Q: What does PBEsol give for YFeOSe2 (C2/m)?
A: The mean bond length at the Fe site for 2-fold coordination is 2.149 angstrom.